Simulation summary

Ta3Pb3Se4S2 [P321] was studied in LDA (remark: doubtful), where its density of states within about 0.4 eV of the Fermi level equals 0.326 states/eV per atom.
Within r2SCAN, a neutral C monovacancy (next to 1 Si) in Sn$_{2}$Si$_{3}$C$_{2}$Ge$_{3}$ [P1, triclinic] (periodic cell with 30 atoms) is found to have a density of states within about 0.4 eV of the Fermi level of 0.174 states/eV per atom.